Simulation summary

Crystal  System  Method  Remark  Thermochemical threshold at 0 K [eV]
gas-phase DI process e⁻ + Mo(CO)(NO) → 2e⁻ + Mo(CO)⁺ + NO  -  B2GP-PLYP-D3(BJ)//ωB97X-D3(BJ)  not checked against measurements; a ground state's spin is unsure; spin-contaminated  9.06
the gas-phase ion-pair formation e⁻ + ZrCl2(NH2)2 → ZrCl2(NH2)⁺ + NH2⁻ + e⁻  -  CCSD(T)//ωB97X-D3(BJ)  not checked against measurements  10.69
the gas-phase dissociative electron attachment e⁻ + ZnMe(SH) → ZnMe⁻ + SH  -  CCSD(T)//ωB97X-D3(BJ)  not checked against measurements  2.92
the gas-phase dissociative ionization e⁻ + TeH(SH) → Te(SH)⁺ + H + 2 e⁻  -  B2GP-PLYP-D3(BJ)//ωB97X-D3(BJ)  not checked against measurements; a ground state's spin is unsure  10.94
the gas-phase dissociative electron attachment e⁻ + MoCl5(SMe) → MoCl5⁻ + SMe  -  B2GP-PLYP-D3(BJ)//ωB97X-D3(BJ)  not checked against measurements  -3.15
gas-phase dissociative electron attachment e⁻ + c-C5H10 → C5H9⁻ (SMILES [CH]1CCCC1) + H  parent molecule: cyclopentane  PBE0-D3(BJ)//ωB97X-D3(BJ)  not checked against measurements  4.20
gas-phase DEA reaction ZrCl2(NH2)2 + e⁻ → ZrCl(NH2)2⁻ + Cl  -  ωB97M-V//ωB97X-D3(BJ)  not checked against measurements  4.63
dissociative (e,2e) ionization of gas-phase BCl3(AsH3) to AsH3⁺ and neutral BCl3  -  CCSD(T)//ωB97X-D3(BJ)  not checked against measurements  9.63
gas-phase dissociative electron attachment e⁻ + c-Si5H10 → H9Si5⁻ (SMILES [SiH]1[SiH2][SiH2][SiH2][SiH2]1) + H  parent molecule: cyclopentasilane  CCSD(T)//ωB97X-D3(BJ)  not checked against measurements  1.22
ionizing collision of an electron with a free AlH2 molecule producing AlH + H⁺ + 2e  -  ωB97M-V//ωB97X-D3(BJ)  not checked against measurements  15.37
reaction CoBr2(g) + e⁻ → CoBr(g) + Br⁻(g)  -  CCSD(T)//ωB97X-D3(BJ)  not checked against measurements  0.44
gas-phase DEA reaction TiOBr2 + e⁻ → TiOBr⁻ + Br  -  ωB97M-V//ωB97X-D3(BJ)  not checked against measurements  2.13
gas-phase ion-pair formation e⁻ + AgCl(PMe3) → AgCl⁻ + PMe3⁺ + e⁻  -  r2SCAN-D4//ωB97X-D3(BJ)  not checked against measurements  7.91
gas-phase dissociative ionization e⁻ + RuCpMe(CO)2 → RuCpMe(CO) + CO⁺ + 2 e⁻  -  PBE0-D3(BJ)//ωB97X-D3(BJ)  not checked against measurements  16.24
the gas-phase dissociative ionization e⁻ + ZrCl4(py) → ZrCl3(py) + Cl⁺ + 2 e⁻  py: pyridine  PBE0-D3(BJ)//ωB97X-D3(BJ)  not checked against measurements  17.52
gas-phase dissociative electron attachment e⁻ + B(allyl)Cl2 → BCl2 + allyl⁻  -  B2GP-PLYP-D3(BJ)//ωB97X-D3(BJ)  not checked against measurements  3.30